Compound, Symmetry, Theory, Calculated band gap [eV]
tetragonal Li3La4CuO4Te4, P-42m, DFT-r2SCAN, 2.33